r2SCAN-D4//ωB97X-D3(BJ) run on reactant complex of the gas-phase abstraction Cu(P(CH3)3)Cp + O → Cu(P(CH2)(CH3)2)Cp + OH, multiplicity = 3 (remark: not checked against measurements) finished: H(298 K) − ΣH(free reactants, 298 K) = -183.8 kJ mol⁻¹
PW6B95-D3(BJ)//ωB97X-D3(BJ) run on reactant complex of the gas-phase abstraction Ru(cymene)(tmm) + F → Ru(cyclo[C(CH(CH3)2)CHCHC(CH2)CHCH])(tmm) + HF, doublet; cymene: p-cymene, tmm: trimethylenemethane (remark: not checked against measurements) finished: H(298 K) − ΣH(free reactants, 298 K) = -224.2 kJ mol⁻¹
PW6B95-D3(BJ)//ωB97X-D3(BJ) run on reactant complex of the gas-phase ligand exchange Ir(hfac)(CO)2 + AlCl3 → IrCl(CO)2 + Al(hfac)Cl2, singlet; hfac: hexafluoroacetylacetonate (remark: not checked against measurements) finished: H(298 K) − ΣH(free reactants, 298 K) = -57.3 kJ mol⁻¹
PBE0-D3(BJ)//ωB97X-D3(BJ) run on pre-reactive complex for the protonolysis reaction IrCl3 + HCOOH → Ir(HCOO)Cl2 + HCl in the gas phase, multiplicity = 3 (remark: not checked against measurements; strong spin-orbit coupling is left out) finished: H(298 K) − ΣH(free reactants, 298 K) = -115.6 kJ mol⁻¹
r2SCAN-D4//ωB97X-D3(BJ) run on the reactant complex of the gas-phase oxygen transfer NbHCp2 + N2O → NbH(O)Cp2 + N2, triplet (remark: not checked against measurements) finished: H(298 K) − ΣH(free reactants, 298 K) = -36.2 kJ mol⁻¹
PW6B95-D3(BJ)//ωB97X-D3(BJ) run on reactant complex of the gas-phase protonolysis Co(acac)2 + HN(CH3)2 → Co(N(CH3)2)(acac) + Hacac, quartet; Hacac: acetylacetone (enol), acac: acetylacetonate (remark: not checked against measurements) finished: H(298 K) − ΣH(free reactants, 298 K) = -51.4 kJ mol⁻¹
PW6B95-D3(BJ)//ωB97X-D3(BJ) run on pre-reactive complex for gas-phase ligand exchange between InF3 and BCl3 to form InClF2 and BCl2F, spin multiplicity 1 (remark: not checked against measurements) finished: H(298 K) − ΣH(free reactants, 298 K) = -37.6 kJ mol⁻¹
PW6B95-D3(BJ)//ωB97X-D3(BJ) run on reactant complex of the gas-phase ligand exchange Sn(N(CH3)2)4 + AlCl3 → Sn(N(CH3)2)3Cl + Al(N(CH3)2)Cl2, spin multiplicity 1 (remark: not checked against measurements) finished: H(298 K) − ΣH(free reactants, 298 K) = -191.5 kJ mol⁻¹
PBE0-D3(BJ)//ωB97X-D3(BJ) run on intermediate of the gas-phase ligand exchange Ti(N(CH3)2)3Cp + AlH3 → TiH(N(CH3)2)3 + AlH2Cp, singlet spin state, old bonds retained alongside the new (remark: not checked against measurements) finished: H(298 K) − ΣH(free reactants, 298 K) = -31.8 kJ mol⁻¹
ωB97M-V//ωB97X-D3(BJ) run on reactant complex of the gas-phase oxidative addition Rh(Me-amd)(CO)2 + SiH2Cl2 → RhH(Me-amd)(SiHCl2)(CO)2, singlet; Me-amd: N,N'-dimethylacetamidinate (remark: not checked against measurements) finished: H(298 K) − ΣH(free reactants, 298 K) = -29.6 kJ mol⁻¹
PBE0-D3(BJ)//ωB97X-D3(BJ) run on prereaction complex for MoOF4(g) + Si(OSiH3)3(g) → MoF4(g) + Si(O)(OSiH3)3(g), doublet; second reactant: a molecular model of an E′ centre, which is a threefold Si with an unpaired electron; surface modeled: silica (remark: not checked against measurements) finished: H(298 K) − ΣH(free reactants, 298 K) = -16.3 kJ mol⁻¹
r2SCAN-D4//ωB97X-D3(BJ) run on pre-reactive complex for the protonolysis reaction AlF3 + PH3 → Al(PH2)F2 + HF in the gas phase, spin multiplicity 1 (remark: not checked against measurements) finished: H(298 K) − ΣH(free reactants, 298 K) = -87.4 kJ mol⁻¹
r2SCAN-D4//ωB97X-D3(BJ) run on the product complex of the gas-phase protolysis Pt(CH3)3Cp + HCOOH → Pt(HCOO)(CH3)3 + CpH, singlet (remark: not checked against measurements) finished: H(298 K) − ΣH(free reactants, 298 K) = -39.3 kJ mol⁻¹
PBE0-D3(BJ)//ωB97X-D3(BJ) run on the product complex of the gas-phase protolysis RhF6 + (CH3)3CNH2 → Rh((CH3)3CNH)F5 + HF, quartet (remark: not checked against measurements) finished: H(298 K) − ΣH(free reactants, 298 K) = -250.1 kJ mol⁻¹
PBE0-D3(BJ)//ωB97X-D3(BJ) run on reactant complex of the gas-phase reaction Hf(MeCp)2(CH3)2 + SiF(OH)(OSiH3)2 → Hf(OSiF(OSiH3)2)(MeCp)2(CH3) + CH4, singlet; second reactant: a molecular model of a silanol beside a fluoride; surface modeled: silica (remark: not checked against measurements) finished: H(298 K) − ΣH(free reactants, 298 K) = -31.4 kJ mol⁻¹
r2SCAN-D4//ωB97X-D3(BJ) run on reactant complex for gas-phase abstraction from Ga(C2H5)3 by atomic fluorine to give Ga(CH3CH)(C2H5)2 and HF, spin-1/2 state (remark: not checked against measurements) finished: H(298 K) − ΣH(free reactants, 298 K) = -335.0 kJ mol⁻¹
ωB97M-V//ωB97X-D3(BJ) run on pre-reactive complex for the protonolysis reaction RhCl3 + HBr → RhBrCl2 + HCl in the gas phase, spin multiplicity 1 (remark: not checked against measurements; a ground state's spin is unsure) finished: H(298 K) − ΣH(free reactants, 298 K) = -50.6 kJ mol⁻¹
r2SCAN-D4//ωB97X-D3(BJ) run on post-reaction adduct of the gas-phase exchange reaction YCl3 + Al(N(CH3)2)3 → Y(N(CH3)2)Cl2 + Al(N(CH3)2)2Cl, spin multiplicity 1 (remark: not checked against measurements) finished: H(298 K) − ΣH(free reactants, 298 K) = -224.6 kJ mol⁻¹
PW6B95-D3(BJ)//ωB97X-D3(BJ) run on the reactant complex of the gas-phase protolysis TaBr5 + CH3CH2OH → Ta(CH3CH2O)Br4 + HBr, singlet (remark: not checked against measurements) finished: H(298 K) − ΣH(free reactants, 298 K) = -85.1 kJ mol⁻¹
PBE0-D3(BJ)//ωB97X-D3(BJ) run on pre-reactive complex for gas-phase ligand exchange between MoHF5 and AlH3 to form MoH2F4 and AlH2F, spin multiplicity 1 (remark: not checked against measurements) finished: H(298 K) − ΣH(free reactants, 298 K) = -28.0 kJ mol⁻¹
PBE0-D3(BJ)//ωB97X-D3(BJ) run on reactant complex of the gas-phase oxidative addition Cu(acac) + H2O → CuH(acac)(OH), singlet; acac: acetylacetonate (remark: not checked against measurements) finished: H(298 K) − ΣH(free reactants, 298 K) = -64.6 kJ mol⁻¹
r2SCAN-D4//ωB97X-D3(BJ) run on the product complex of the gas-phase ligand exchange PtF6 + SiH2Cl2 → PtHF5 + SiHCl2F, triplet (remark: not checked against measurements; strong spin-orbit coupling is left out) finished: H(298 K) − ΣH(free reactants, 298 K) = -171.7 kJ mol⁻¹
PBE0-D3(BJ)//ωB97X-D3(BJ) run on the product complex of the gas-phase ligand exchange HfI4 + In(CH3)3 → Hf(CH3)I3 + In(CH3)2I, singlet (remark: not checked against measurements) finished: H(298 K) − ΣH(free reactants, 298 K) = -82.9 kJ mol⁻¹
r2SCAN-D4//ωB97X-D3(BJ) run on pre-reactive complex of the gas-phase protonolysis reaction Hf(N(CH3)2)4 + N2H4 -> Hf(N(CH3)2)3(NH2NH) + HN(CH3)2, spin multiplicity 1 (remark: not checked against measurements) finished: H(298 K) − ΣH(free reactants, 298 K) = -54.8 kJ mol⁻¹
ωB97M-V//ωB97X-D3(BJ) run on an intermediate of the gas-phase oxidative addition Ni(CO)3 + HBr → NiHBr(CO)3, singlet, with both the old and the new bonds (remark: not checked against measurements) finished: H(298 K) − ΣH(free reactants, 298 K) = -7.3 kJ mol⁻¹
r2SCAN-D4//ωB97X-D3(BJ) run on the reactant complex of the gas-phase protolysis InCl2F + HF → InClF2 + HCl, singlet (remark: not checked against measurements) finished: H(298 K) − ΣH(free reactants, 298 K) = -46.0 kJ mol⁻¹
ωB97M-V//ωB97X-D3(BJ) run on reactant complex of the gas-phase protolysis TaH2Cp2I + HI → TaHCp2I2 + H2, spin multiplicity 1 (remark: not checked against measurements) finished: H(298 K) − ΣH(free reactants, 298 K) = -26.6 kJ mol⁻¹
PW6B95-D3(BJ)//ωB97X-D3(BJ) run on pre-reactive complex for the protonolysis reaction InCl3 + PH3 → In(PH2)Cl2 + HCl in the gas phase, spin multiplicity 1 (remark: not checked against measurements) finished: H(298 K) − ΣH(free reactants, 298 K) = -62.3 kJ mol⁻¹
r2SCAN-D4//ωB97X-D3(BJ) run on reactant complex of the gas-phase ligand exchange Rh(MeCp)(chd) + AlCl3 → Rh(chd)Cl + Al(MeCp)Cl2, singlet; chd: 1,3-cyclohexadiene (remark: not checked against measurements) finished: H(298 K) − ΣH(free reactants, 298 K) = -80.5 kJ mol⁻¹
r2SCAN-D4//ωB97X-D3(BJ) run on the reactant complex of the gas-phase ligand exchange Ta((CH3)3CN)(N(CH3)2)3 + Al(CH3)3 → Ta((CH3)3CN)(N(CH3)2)2(CH3) + Al(N(CH3)2)(CH3)2, singlet (remark: not checked against measurements) finished: H(298 K) − ΣH(free reactants, 298 K) = -94.1 kJ mol⁻¹
PW6B95-D3(BJ)//ωB97X-D3(BJ) (ωB97X-V for some structures) run on gas-phase ReF6 + CH3 abstraction product complex before separation into ReF5 and CH3F, multiplicity = 3 (remark: not checked against measurements; strong spin-orbit coupling is left out) finished: H(298 K) − ΣH(free reactants, 298 K) = -161.7 kJ mol⁻¹
r2SCAN-D4//ωB97X-D3(BJ) run on product complex of the gas-phase protolysis Ti(N(CH3)2)2Cl2 + CH3OH → Ti(N(CH3)2)(CH3O)Cl2 + HN(CH3)2, spin multiplicity 1 (remark: not checked against measurements) finished: H(298 K) − ΣH(free reactants, 298 K) = -113.1 kJ mol⁻¹